## MnP-type nickel monosilicide, (001) slab, 11.3 Å film
PBE results
workfunction: 4.46 eV
observed: NiSi (Pnma): work function = 4.84 eV (approximate value)

## GeMoSi3W (space group Amm2), (010) slab, 4.6 Å film
PBE results
workfunction: 4.37 eV

## CHfNZr (space group R3m), (11-20) slab, 4.9 Å film
PBE results
average DOS within approximately ±0.2 eV of the Fermi level: 0.411 states/eV per atom

## ordered AlAs0.5P0.5 (space group P-4m2)
PBE results
ρ: 2.996 g/cc
average nearest-neighbor distance: 2.418 Å
mean interatomic distance between arsenic and its 4 nearest neighbouring atoms: 2.462 Å
mean interatomic distance between phosphorus and its 4 nearest neighbouring atoms: 2.403 Å